DFT results

Ba3CrS5 (P6_3/mcm) | r²SCAN | elastic constant (C11) 82.0 GPa | elastic constant (C12) 35.3 GPa | elastic constant (C13) 23.2 GPa | elastic constant (C33) 84.8 GPa | elastic constant (C44) 24.0 GPa
Y3Ru2Ga4 (C2/m), 99Ru Mössbauer effect | r²SCAN | isomer shift against Ru metal (Ru) -0.24 mm/s | quadrupole coupling (Ru) 0.31 mm/s | field gradient Vzz (Ru) 3.98 ×10²¹ V/m² | field gradient's asymmetry (Ru) 0.71